crystal	space group	functional	E_hull [meV atom⁻¹]	cohesive energy [eV per atom]	mass per unit volume [g/cc]
Li2CuN	Pnma	r2SCAN	0.0	3.33	3.57